DFT results

LC-ωPBE-D3(BJ)/SMD//B3LYP-D4 run on the aqueous cleavage of the Si-Si bond of Si(OSiH3)(SiH3)2-SiH3 (a cluster model of silicon under its native oxide) by HF2⁻, 3 further explicit waters, etchant at 1 mol/L, direct path with no adduct (remark: this method missed its lab check; the change with temperature is unreliable; B3LYP-D4 and ωB97M-V disagree, so the saddle may be misplaced; a lower path may exist) finished: log₁₀(k_TST/s⁻¹) per bond (80 °C, [etchant] = 1 M) = -6.5
r2SCAN-D4/SMD//B3LYP-D4 run on breaking of the Sc-N bond in a cluster model of ScN, Sc(OH)2(H2O)-NHSc(OH)2(H2O), on reaction with HCl in the aqueous phase, route starting with metal binding of the new group, in 1 M pre-associated etchant with 3 extra explicit solvent waters (remark: this method missed its lab check; the change with temperature is unreliable; the metal has fewer neighbors than in many solids, so may react far more easily than its film; the metal may hold too few waters; ωB97M-V's barriers on metals are below measured ones; forms with a further bridge, which can be much lower, were left out) finished: log10 of the Eyring rate constant per bond (s⁻¹) at 80 °C and 1 M preassociated etchant = 4.9
LC-ωPBE-D3(BJ)/SMD//B3LYP-D4 run on combined attack of HF and H3O⁺ in water that cleaves the Ti–N bond of the oxidized titanium nitride surface model Ti(OH)3-NH2, route starting with metal binding of the new group, in 1 M pre-associated etchant with 3 extra explicit solvent waters (remark: this method missed its lab check; the change with temperature is unreliable; the metal has fewer neighbors than in many solids, so may react far more easily than its film; the metal may hold too few waters; ωB97M-V's barriers on metals are below measured ones) finished: log10 of the Eyring rate constant per bond (s⁻¹) at 80 °C and 1 M preassociated etchant = 6.4
ωB97M-V/C-PCM//B3LYP-D4 run on Hf–O bond cleavage by HCl in the hafnium silicate cluster model Hf(OH)3-OSi(OH)3 in aqueous solution, route starting with metal binding of the new group, in 1 M pre-associated etchant with 3 extra explicit solvent waters (remark: this method missed its lab check; the change with temperature is unreliable; rough, as its top isn't a saddle; the metal has fewer neighbors than in many solids, so may react far more easily than its film; the metal may hold too few waters; ωB97M-V's barriers on metals are below measured ones; forms with a further bridge, which can be much lower, were left out) finished: log10 of the Eyring rate constant per bond (s⁻¹) at 80 °C and 1 M preassociated etchant = 0.4
PBE0-D3(BJ)/SMD//B3LYP-D4 run on aqueous Ga(OH)2(H2O)-OGa(OH)2(H2O) + H2PO4⁻ reaction (Ga–O cleavage, Ga2O3 cluster model), pathway with the entering group first bound to the metal, at 1 M etchant with 3 more explicit waters (remark: this method missed its lab check; the change with temperature is unreliable; the metal has fewer neighbors than in many solids, so may react far more easily than its film; the metal may hold too few waters; ωB97M-V's barriers on metals are below measured ones; forms with a further bridge, which can be much lower, were left out) finished: log₁₀(k_TST/s⁻¹) per bond (80 °C, [etchant] = 1 M) = 8.4, log₁₀(k_TST/s⁻¹) per bond (160 °C, [etchant] = 1 M) = 9.1
ωB97M-V/C-PCM//B3LYP-D4 run on aqueous cleavage of the Si-O bond of Si(OSi(OH)3)2(OH)-OSi(OH)3 (a cluster model of SiO2) by acid hydrolysis with H3O⁺, 3 added explicit waters, c(etchant) = 1 mol/L, along the associative path (remark: this method missed its lab check; the change with temperature is unreliable; probably too high, as the hydronium must stay beside the bond) finished: log₁₀(k_TST/s⁻¹) per bond (80 °C, [etchant] = 1 M) = -3.8, log₁₀(k_TST/s⁻¹) per bond (160 °C, [etchant] = 1 M) = -2.9
ωB97M-V/C-PCM//B3LYP-D4 run on Sn-O bond breaking by F⁻(aq) in SnO2 modeled as a Sn(OH)3-OSn(OH)3 cluster, pathway with the entering group first bound to the metal, at 1 M etchant with 6 more explicit waters (remark: this method missed its lab check; the change with temperature is unreliable; rough, as its top isn't a saddle; a lower path may exist; the metal has fewer neighbors than in many solids, so may react far more easily than its film; the metal may hold too few waters; ωB97M-V's barriers on metals are below measured ones; forms with a further bridge, which can be much lower, were left out) finished: log₁₀(k_TST/s⁻¹) per bond (80 °C, [etchant] = 1 M) = -0.8
ωB97M-V/C-PCM//B3LYP-D4 run on the aqueous cleavage of the Si-O bond of Si(OH)F2-OSiH3 (a cluster model of SiO2) by water (helped by NH3), 3 further explicit waters, etchant at 1 mol/L, associative path (remark: this method missed its lab check; the change with temperature is unreliable) finished: log₁₀(k_TST/s⁻¹) per bond (80 °C, [etchant] = 1 M) = 4.1
ωB97M-V/C-PCM//B3LYP-D4 run on acid-mediated hydrolysis of the silicon–fluorine bond by aqueous H3O⁺ on a halogen-etched silicon surface modeled as a SiH(SiH3)2–F cluster, 3 added explicit waters, c(etchant) = 1 mol/L, along the associative path (remark: this method missed its lab check; the change with temperature is unreliable; probably too high, as the hydronium must stay beside the bond) finished: log₁₀(k_TST/s⁻¹) per bond (80 °C, [etchant] = 1 M) = -2.4, log₁₀(k_TST/s⁻¹) per bond (160 °C, [etchant] = 1 M) = -1.4
PBE0-D3(BJ)/SMD//B3LYP-D4 run on Zn–O scission by OH⁻(aq) in a cluster model of In, Ga, Zn or Sn oxide such as IGZO or ITO (Zn(OH)(H2O)2–OSn(OH)3), hydrolysis reaction, 3 additional explicit waters, etchant concentration 1 mol/L (remark: this method missed its lab check; the change with temperature is unreliable; the metal has fewer neighbors than in many solids, so may react far more easily than its film; the metal may hold too few waters; ωB97M-V's barriers on metals are below measured ones; forms with a further bridge, which can be much lower, were left out) finished: log₁₀(k_TST/s⁻¹) per bond (80 °C, [etchant] = 1 M) = 4.3
PBE0-D3(BJ)/SMD//B3LYP-D4 run on the aqueous cleavage of the In-O bond of In(OH)2(H2O)-OZn(OH)(H2O)2 (a cluster model of an oxide of In, Ga, Zn or Sn, such as IGZO or ITO) by HF2⁻, 3 further explicit waters, etchant at 1 mol/L, a path on which the metal first binds the new group (remark: this method missed its lab check; the change with temperature is unreliable; the metal has fewer neighbors than in many solids, so may react far more easily than its film; the metal may hold too few waters; ωB97M-V's barriers on metals are below measured ones; forms with a further bridge, which can be much lower, were left out) finished: log₁₀(k_TST/s⁻¹) per bond (80 °C, [etchant] = 1 M) = 8.9
LC-ωPBE-D3(BJ)/SMD//B3LYP-D4 run on aqueous cleavage of the Si-N bond of Si(OH)3-NH2 (a cluster model of silicon nitride) by water (helped by NH4⁺), 3 added explicit waters, c(etchant) = 1 mol/L, along the associative path (remark: this method missed its lab check; the change with temperature is unreliable; ωB97M-V's Si-N barriers are far below those from measured etch rates) finished: log₁₀(k_TST/s⁻¹) per bond (80 °C, [etchant] = 1 M) = 5.9
PBE0-D3(BJ)/SMD//B3LYP-D4 run on the aqueous cleavage of the Si-O bond of SiF3-OSi(OH)3 (a cluster model of SiO2) by H3PO4 with H3O⁺, 3 further explicit waters, etchant at 1 mol/L, its parts already together, associative path (remark: this method missed its lab check; the change with temperature is unreliable) finished: log10 of the Eyring rate constant per bond (s⁻¹) at 80 °C and 1 M preassociated etchant = 3.2, log10 of the Eyring rate constant per bond (s⁻¹) at 160 °C and 1 M preassociated etchant = 2.8
ωB97M-V/C-PCM//B3LYP-D4 run on Y–O bond cleavage by H3PO4 in the yttrium silicate cluster model Y(OH)2(H2O)-OSi(OH)3 in aqueous solution, pathway with the entering group first bound to the metal, at 1 M etchant with 3 more explicit waters (remark: this method missed its lab check; the change with temperature is unreliable; rough, as its top isn't a saddle; the metal has fewer neighbors than in many solids, so may react far more easily than its film; the metal may hold too few waters; ωB97M-V's barriers on metals are below measured ones; forms with a further bridge, which can be much lower, were left out) finished: log₁₀(k_TST/s⁻¹) per bond (80 °C, [etchant] = 1 M) = -1.2, log₁₀(k_TST/s⁻¹) per bond (160 °C, [etchant] = 1 M) = 1.3
PBE0-D3(BJ)/SMD//B3LYP-D4 run on In–P bond-breaking reaction of the InP model cluster In(OH)2(H2O)-PH2 with AcOH in water, pathway with the entering group first bound to the metal, at 1 M etchant with 3 more explicit waters (remark: this method missed its lab check; the change with temperature is unreliable; the metal has fewer neighbors than in many solids, so may react far more easily than its film; the metal may hold too few waters; ωB97M-V's barriers on metals are below measured ones) finished: log₁₀(k_TST/s⁻¹) per bond (80 °C, [etchant] = 1 M) = -0.5
DLPNO-CCSD(T)/CBS//B3LYP-D4 plus ωB97M-V/SMD solvation run on the aqueous oxidation of the Si-H bond of SiH2F-H by HO2⁻, 3 further explicit waters, etchant at 1 mol/L, multistep oxidation (remark: this method missed its lab check; the change with temperature is unreliable) finished: log₁₀(k_TST/s⁻¹) per bond (80 °C, [etchant] = 1 M) = 4.9